With DFT-r2SCAN, we obtain for TiW2TaC4 (C2/m, No. 12) a cell parameter a of 10.27 Å, a unit-cell parameter b of 3.087 Å, a cell parameter along the c axis of 5.386 Å, a theoretical density of 12.71 g/cm3, an average nearest-neighbour interatomic distance of 2.158 Å and a conventional unit cell angle β of 99.45 deg. With DFT-PBEsol, we obtain for FeAl (Pnma) a cell parameter a of 4.601 Å, a unit-cell parameter b of 4.184 Å, a cell parameter along the c axis of 5.144 Å, a theoretical density of 5.556 g/cm3, an average nearest-neighbour interatomic distance of 2.510 Å and a minimum Fe–neighbor distance d_min of 2.510 Å. Experimentally, FeAl (Pm-3m) has a density of 5.6 g/cm³. With r²SCAN+D3(BJ), we obtain for C10H6As4S4 (Fmmm, No. 69) (remark: doubtful) a cell parameter a of 7.013 Å, a unit-cell parameter b of 10.80 Å and a cell parameter along the c axis of 20.85 Å. Calculations on TaNi6Cd (P4/mmm) (-2% biaxial strain in the (001) plane) with DFT-r2SCAN yield a cell parameter a of 3.593 Å, a cell parameter along the c axis of 7.481 Å, a theoretical density of 11.10 g/cm3, an average nearest-neighbour interatomic distance of 2.541 Å, a smallest first-neighbour distance of nickel of 2.541 Å and a longest Ni bond length in the first coordination shell of 2.645 Å. Calculations on RuInO4 (P2_1/c, No. 14) ((001) plane strained biaxially by -1.5%) with DFT-r2SCAN yield a cell parameter a of 5.600 Å, a unit-cell parameter b of 4.686 Å, a cell parameter along the c axis of 5.658 Å, a theoretical density of 6.662 g/cm3, an average nearest-neighbour interatomic distance of 1.956 Å and a smallest first-neighbour distance of oxygen of 1.907 Å. With DFT-r2SCAN, we obtain for Cd5S4Se (R3m, No. 160) a cell parameter a of 4.195 Å, a cell parameter along the c axis of 51.42 Å, a theoretical density of 4.891 g/cm3, an average nearest-neighbour interatomic distance of 2.556 Å, a smallest first-neighbour distance of sulfur of 2.543 Å and a longest S bond length in the first coordination shell of 2.558 Å. Calculations on ZrTa2SnSe8 (P2/m, No. 10) (+1% strain applied along the [010] axis) with r²SCAN+rVV10 yield a cell parameter a of 8.928 Å, a unit-cell parameter b of 3.695 Å, a cell parameter along the c axis of 9.054 Å, a theoretical density of 6.707 g/cm3, an average nearest-neighbour interatomic distance of 2.610 Å and a smallest first-neighbour distance of zirconium of 2.680 Å. With DFT-r2SCAN, we obtain for Ta11NbCr4 (Pm-3m, No. 221) (+1% strain applied along the [111] axis) a cell parameter a of 6.402 Å, a theoretical density of 14.51 g/cm3, an average nearest-neighbour interatomic distance of 2.760 Å, a smallest first-neighbour distance of niobium of 2.757 Å, a longest Nb bond length in the first coordination shell of 2.787 Å and a mean lateral strain ε_lat of -0.416 %. With DFT-PBEsol, we obtain for Rh4Co4Hg4Al3Ga (P-43m, No. 215) (at 6 GPa) a cell parameter a of 6.043 Å, a theoretical density of 12.04 g/cm3, an average nearest-neighbour interatomic distance of 2.614 Å, a smallest first-neighbour distance of rhodium of 2.615 Å, a longest Rh bond length in the first coordination shell of 2.619 Å and a relative change in volume ΔV/V_0 of -2.984 %. Calculations on Sb2O3 (P21/m) (at 8 GPa) with r²SCAN+D3(BJ) yield a cell parameter a of 6.460 Å, a unit-cell parameter b of 7.146 Å, a cell parameter along the c axis of 6.559 Å, a theoretical density of 6.670 g/cm3, an average nearest-neighbour interatomic distance of 1.977 Å and a smallest first-neighbour distance of antimony of 1.959 Å. Measurements on Sb2O3 (phase not stated) at ambient pressure find a density of 5.7 g/cm³ (powder, relative density of pigment). Calculations on CrRhPd6 (P4/mmm, No. 123) ((110) plane strained biaxially by -3%) with DFT-r2SCAN (remark: doubtful) yield a cell parameter a of 5.502 Å, a cell parameter along the c axis of 3.818 Å, a theoretical density of 11.43 g/cm3, an average nearest-neighbour interatomic distance of 2.668 Å, a smallest first-neighbour distance of palladium of 2.646 Å and a longest Pd bond length in the first coordination shell of 2.792 Å. Calculations on AuVF6 (R-3, No. 148) (+1% strain applied along the [0001] axis) with DFT-HSE06 yield a cell parameter a of 5.452 Å, a cell parameter along the c axis of 15.11 Å, a theoretical density of 4.634 g/cm3, an average nearest-neighbour interatomic distance of 1.870 Å, a smallest first-neighbour distance of gold of 2.483 Å and a longest Au bond length in the first coordination shell of 2.483 Å.